Sr0.7Sc0.3O1.15 in contact with GaN
functional: r2SCAN with hybrid band edges
remark: a learned potential made the glass; this method missed its lab check
VBO (GaN relative to Sr0.7Sc0.3O1.15): -0.008 eV

tetragonal Hf2Ge (101) contact to trigonal BaMg2Bi2 (0001)
functional: r2SCAN+rVV10 with HSE06 band edges
remark: this method failed a lab check: a barrier's change between two metals on one substrate
hole barrier height: 0.12 eV

MgLa/Ge (110) interface
functional: r2SCAN with HSE06 band edges
remark: this method failed its lab check
hole barrier height: 0.15 eV

BaxMg1−xO (x = 0.9) in contact with GaN
functional: r2SCAN with hybrid band edges
remark: a learned potential made the glass; this method missed its lab check
VBO (GaN relative to Ba0.9Mg0.1O1): -0.358 eV